methylated a-SiO2 slab modeling SiOCH, bearing 2.8 Si-CH3 groups and 1.4 OH groups per nm², reaction C-H* + RuO4 → C-(RuO4·H)* at a full inhibitor layer of octylphosphonic acid (bound by OctPO3H2 + OH* → PC8H18O3* + H2O; 0.7 per nm²), surface cell area 1.45 nm²; ωB97M-V//r2SCAN+rVV10 (remark: not checked against measurements; an unconfirmed saddle; one patch of a glass that a learned potential made; the slab may have a lower form); ETS − E(separated reactants) 0.72 eV; activation energy from the adsorbed state 1.21 eV; inhibitor-induced shift in transition-state energy (inhibited minus uninhibited surface, each at its best site) -0.07 eV
β-Si3N4(0001) surface with OH and NH densities of 6.0 and 6.0 nm⁻², respectively, reaction O-[C4H12NSi]* + HfCl4 → O-HfCl3* + [C4H12NSi]Cl at a full inhibitor layer of bis(dimethylamino)dimethylsilane (bound by SiMe2(NMe2)2 + H* → SiC4H12N* + C2H7N; 2.0 per nm²), surface cell area 1.50 nm²; rev-vdW-DF2//r2SCAN+rVV10 (remark: not checked against measurements; the slab has a lower form); ETS − E(separated reactants) 1.72 eV; activation energy from the adsorbed state 2.40 eV; adsorbed-product state energy with respect to the isolated reactants 0.23 eV; overall energy change of reaction from isolated reactants to isolated products 0.27 eV
clean Cu(111) surface, reaction Hf(NMe2)4 → Hf(NMe2)3* + NMe2* (Hf(NMe2)4 = tetrakis(dimethylamido)hafnium) at a full inhibitor layer of thiophene (bound by thiophene → C4H3S* + ½ H2; 4.7 per nm²), less one molecule per cell,, surface cell area 1.48 nm²; rev-vdW-DF2//r2SCAN+rVV10 (remark: not checked against measurements; a surface atom is drawn up, over an unknown barrier; an unconfirmed saddle; the inhibitors move aside, over an unknown barrier); ETS − E(separated reactants) 1.36 eV; activation energy from the adsorbed state 2.05 eV
amorphous Al2O3 film surface with an areal OH density of 7.2/nm², reaction WF6 → WF5* + F* at a full inhibitor layer of aniline (bound by aniline + OH* → C6H6N* + H2O; 4.5 per nm²), surface cell area 1.11 nm²; r2SCAN+rVV10 (remark: not checked against measurements; a higher saddle may lie on the way; one patch of a glass that a learned potential made; the slab has a lower form); ETS − E(separated reactants) 1.86 eV; activation energy from the adsorbed state 2.17 eV; inhibitor-induced shift in transition-state energy (inhibited minus uninhibited surface, each at its best site) 3.32 eV
clean Ru(0001) surface, reaction RuO4 → RuO3* + O* at a full inhibitor layer of iodoethane (bound by EtI → C2H4* + I* + ½ H2; 2.5 per nm²), surface cell area 1.57 nm²; optB88-vdW//r2SCAN+rVV10 (remark: not checked against measurements; from a constrained structure, not a true saddle; the inhibitors move aside, over an unknown barrier); ETS − E(separated reactants) -3.63 eV; inhibitor-induced shift in transition-state energy (inhibited minus uninhibited surface, each at its best site) 0.94 eV
clean W(110) surface, reaction Hf(OtBu)4 → C16H35HfO4* + H* (by C-H scission; Hf(OtBu)4 = tetrakis(tert-butoxo)hafnium) at a full inhibitor layer of trimethoxy(propyl)silane (bound by Si(nPr)(OMe)3 → SiC5H13O2* + CH2O* + ½ H2; 2.0 per nm²), less one molecule per cell,, surface cell area 1.48 nm²; optB88-vdW//r2SCAN+rVV10 (remark: not checked against measurements; the reference layer relaxed to a lower form); ETS − E(separated reactants) -0.78 eV; activation energy from the adsorbed state 0.83 eV; inhibitor-induced shift in transition-state energy (inhibited minus uninhibited surface, each at its best site) 1.58 eV; adsorbed-product state energy with respect to the isolated reactants -2.00 eV
clean (100) surface of TiN, reaction MoO2Cl2 → MoO2Cl2* (between the inhibitors) at a full inhibitor layer of butylamine (bound by BuNH2 → C4H10N* + ½ H2; 5.6 per nm²), surface cell area 1.78 nm²; optB88-vdW//r2SCAN+rVV10 (remark: not checked against measurements; the top may be a constrained point on the way into the layer); ETS − E(separated reactants) -0.14 eV; activation energy from the adsorbed state 0.57 eV
amorphous HfO2 with 6.7 OH per nm², reaction O-H* + MoCl5 → O-MoCl4* + HCl at a full inhibitor layer of ethanol (bound by EtOH + OH* → C2H5O* + H2O; 5.9 per nm²), less one molecule per cell,, 1.19 nm² cell; optB88-vdW//r2SCAN+rVV10 (remark: not checked against measurements; from a constrained structure, not a true saddle; one patch of a glass that a learned potential made); ETS − E(separated reactants) -0.45 eV; inhibitor-induced shift in transition-state energy (inhibited minus uninhibited surface, each at its best site) 1.44 eV